Computed values

Formula, Symmetry, System, Theory, Result
HfMoTi2O8, P422, -, PBE, magnetic moment per atom 0.17 μB per atom
GeSi3, P-4m2, +1.5% isotropic strain within the (100) plane, PBE, calculated bandgap energy 0.29 eV